LuPO4 (I41/a); DFT-r2SCAN; theoretical smallest direct gap 6.619 eV; vs experimental value: LuPO4 (I41/amd): band gap 8.3 eV
PH4I (P4/nmm), sheet, 1 layer; TASK; theoretical smallest direct gap 5.300 eV
cubic CaYIr (110) (F-43m), 7.1 Å film; DFT-r2SCAN (remark: doubtful: the gap is so narrow that the bands may be crossed or inverted); theoretical smallest direct gap 0.109 eV
MgTe (magnesium telluride), (010) surface slab, about 14 Å thick, with Se for the outermost Te; DFT-HSE06; theoretical smallest direct gap 2.865 eV